Computed values

- LiBiPt2O4 (space group P4/nmm): DFT (r2SCAN) net spin moment 0.00 μB per atom
- NbNaO2 (space group P-6m2): hybrid DFT (HSE06) net spin moment 0.00 μB per atom
- MoTa2H2 (space group Imm2): DFT (r2SCAN) net spin moment 0.00 μB per atom
- Bi2BaLi2 (space group I4/mmm): DFT (PBE) net spin moment 0.00 μB per atom
- Au3Th2N2 (space group I4/mmm): DFT (r2SCAN) net spin moment 0.00 μB per atom
- NaLi2P2 (space group I4/mmm): DFT (r2SCAN) net spin moment 0.00 μB per atom
- InAgTe (space group Pnma): DFT (r2SCAN) net spin moment 0.00 μB per atom
- PbY3N (space group Pm-3m): DFT (r2SCAN) net spin moment 0.00 μB per atom
- POBr3 (space group R3m): r²SCAN+rVV10 net spin moment 0.00 μB per atom
- K2AgSb (space group R3m): r²SCAN+rVV10 net spin moment 0.00 μB per atom
- SnAlBa (space group P3m1): DFT (r2SCAN) net spin moment 0.00 μB per atom
- alpha-UNa2O4: DFT (r2SCAN) net spin moment 0.00 μB per atom
- Zr2ZnGa3Al2 (space group I4mm): DFT (r2SCAN) net spin moment 0.00 μB per atom
- Th2GaN2 (space group P4/nmm): r²SCAN+rVV10 net spin moment 0.00 μB per atom
- CdClF (space group P4/nmm): hybrid DFT (HSE06) net spin moment 0.00 μB per atom
- V6Si5 (space group Ibam): DFT (r2SCAN) net spin moment 0.12 μB per atom
- TiZrS6 (space group Pm): r²SCAN+rVV10 net spin moment 0.00 μB per atom
- Au2Sr3O6 (space group P1): DFT (r2SCAN) net spin moment 0.00 μB per atom
- TiIn2O5 (space group C2/m): optB86b-vdW net spin moment 0.00 μB per atom
- AuTlCl4 (space group P-1): r²SCAN+rVV10 net spin moment 0.00 μB per atom
- LiGaO2 (space group I41/amd): DFT (r2SCAN) net spin moment 0.00 μB per atom
- GaRuSb (space group F-43m): DFT (PBEsol) net spin moment 0.00 μB per atom
- Al7LiSi2N10 (space group P2_1): DFT (r2SCAN) net spin moment 0.00 μB per atom
- Ba5O4Te (space group Immm): DFT (r2SCAN) net spin moment 0.00 μB per atom